First-principles data

According to G0W0 from r2SCAN (with r2SCAN's spin-orbit coupling added), trigonal H2 O1 Sr2 (P3̄m1, trigonal) has a calculated least direct gap by G0W0 with spin-orbit coupling of 5.63 eV and a calculated excess of the least direct gap over the band gap by G0W0 with spin-orbit coupling of 1.22 eV. According to G0W0 from r2SCAN (with r2SCAN's spin-orbit coupling added), Ca2SiTeO7 (Imma) has a calculated least direct gap by G0W0 with spin-orbit coupling of 5.47 eV and a calculated excess of the least direct gap over the band gap by G0W0 with spin-orbit coupling of 0.41 eV. At the G0W0 from r2SCAN (with r2SCAN's spin-orbit coupling added) level, BiAsO3 (P213) shows a calculated least direct gap by G0W0 with spin-orbit coupling of 4.46 eV and a calculated excess of the least direct gap over the band gap by G0W0 with spin-orbit coupling of 0.00 eV. At the G0W0 from r2SCAN (with r2SCAN's spin-orbit coupling added) level, orthorhombic Mo1 Se1 Te1 (Pnma, orthorhombic) shows a calculated least direct gap by G0W0 with spin-orbit coupling of 1.38 eV and a calculated excess of the least direct gap over the band gap by G0W0 with spin-orbit coupling of 0.08 eV. At the G0W0 from r2SCAN (with r2SCAN's spin-orbit coupling added) level, SrTa2O6 (P4/mmm) shows a calculated least direct gap by G0W0 with spin-orbit coupling of 4.57 eV and a calculated excess of the least direct gap over the band gap by G0W0 with spin-orbit coupling of 0.59 eV. At the G0W0 from r2SCAN (with r2SCAN's spin-orbit coupling added) level, Tl2TiO3 (Pnma) shows a calculated least direct gap by G0W0 with spin-orbit coupling of 3.35 eV and a calculated excess of the least direct gap over the band gap by G0W0 with spin-orbit coupling of 0.09 eV. According to G0W0 from r2SCAN (with r2SCAN's spin-orbit coupling added), tetragonal B2 S4 Zn1 (I4̄, tetragonal) has a calculated least direct gap by G0W0 with spin-orbit coupling of 4.11 eV and a calculated excess of the least direct gap over the band gap by G0W0 with spin-orbit coupling of 0.00 eV. At the G0W0 from r2SCAN (with r2SCAN's spin-orbit coupling added) level, tetragonal Se4 Si1 Zn2 (I4̄, tetragonal) shows a calculated least direct gap by G0W0 with spin-orbit coupling of 3.15 eV and a calculated excess of the least direct gap over the band gap by G0W0 with spin-orbit coupling of 0.00 eV. According to G0W0 from r2SCAN (with r2SCAN's spin-orbit coupling added), tetragonal O8 Sn1 Ti3 (P4̄m2, tetragonal) has a calculated least direct gap by G0W0 with spin-orbit coupling of 4.17 eV and a calculated excess of the least direct gap over the band gap by G0W0 with spin-orbit coupling of 0.22 eV. According to G0W0 from r2SCAN, 8H-silicon carbide (P6₃mc, hexagonal) has a calculated least direct gap by G0W0 with spin-orbit coupling of 4.79 eV and a calculated excess of the least direct gap over the band gap by G0W0 with spin-orbit coupling of 1.28 eV. According to G0W0 from r2SCAN (with r2SCAN's spin-orbit coupling added), rhombohedral Ba1 Bi2 Li2 Na2 (R3̄m, rhombohedral) has a calculated least direct gap by G0W0 with spin-orbit coupling of 1.02 eV and a calculated excess of the least direct gap over the band gap by G0W0 with spin-orbit coupling of 0.24 eV. At the G0W0 from r2SCAN level, KBC5 (Pmm2) shows a calculated least direct gap by G0W0 with spin-orbit coupling of 0.26 eV and a calculated excess of the least direct gap over the band gap by G0W0 with spin-orbit coupling of 0.00 eV. At the G0W0 from r2SCAN (with r2SCAN's spin-orbit coupling added) level, Na2Ga2SiP4 (P-421m) shows a calculated least direct gap by G0W0 with spin-orbit coupling of 1.29 eV and a calculated excess of the least direct gap over the band gap by G0W0 with spin-orbit coupling of 0.06 eV. According to G0W0 from r2SCAN (with r2SCAN's spin-orbit coupling added), tetragonal Bi2 Ca1 Na4 (I4̄2d, tetragonal) has a calculated least direct gap by G0W0 with spin-orbit coupling of 1.03 eV and a calculated excess of the least direct gap over the band gap by G0W0 with spin-orbit coupling of 0.00 eV. At the G0W0 from r2SCAN (with r2SCAN's spin-orbit coupling added) level, tetragonal La2 Mo2 Nb1 O12 Tl1 (P4/nbm, tetragonal) shows a calculated least direct gap by G0W0 with spin-orbit coupling of 5.06 eV and a calculated excess of the least direct gap over the band gap by G0W0 with spin-orbit coupling of 0.49 eV. At the G0W0 from r2SCAN (with r2SCAN's spin-orbit coupling added) level, Sr2BiScO6 (P21/c) shows a calculated least direct gap by G0W0 with spin-orbit coupling of 4.36 eV and a calculated excess of the least direct gap over the band gap by G0W0 with spin-orbit coupling of 0.05 eV.